{"compound": "fivefold-coordinated site on GaF₃(011̄2)", "system": "ligand transfer F* + Ga(CH3)3 → CH3* + GaF(CH3)2, which hands CH3 to a top Ga atom (originally bonded to 5 F), 2.01 nm² cell", "method": "r²SCAN+rVV10", "length of the newly formed C-Ga bond in the product [Å]": 1.94}